Calculated properties

Formula	Space group	Functional	Result
Eu<sub>2</sub>BN<sub>2</sub>Br	R-3m, no. 166	r²SCAN	electric field gradient V<sub>zz</sub> at Eu 19.6 ×10²¹ V/m²; asymmetry parameter of the electric field gradient at Eu 0.00; magnitude of the Eu quadrupole coupling constant 427 MHz; Eu NQR frequency ν<sub>NQR</sub> (highest line) 128 MHz; electric field gradient V<sub>zz</sub> at B -3.52 ×10²¹ V/m²; asymmetry parameter of the electric field gradient at B 0.00
NaGa(TeO3)2	Pbca	r²SCAN	heat of formation -1.51 eV/atom
TiMoAs4	Cm	r²SCAN	elastic stiffness C11 315 GPa; elastic stiffness C12 54.6 GPa; elastic stiffness C13 58.5 GPa; elastic stiffness C22 224 GPa; elastic stiffness C23 73.7 GPa; elastic stiffness C33 243 GPa
LaPdGe3	P2/m	r²SCAN	electric field gradient V<sub>zz</sub> at La -1.91 ×10²¹ V/m²; asymmetry parameter of the electric field gradient at La 0.50; magnitude of the La quadrupole coupling constant 9.53 MHz; La NQR frequency ν<sub>NQR</sub> (highest line) 1.99 MHz; electric field gradient V<sub>zz</sub> at Pd -4.94 ×10²¹ V/m²; asymmetry parameter of the electric field gradient at Pd 0.03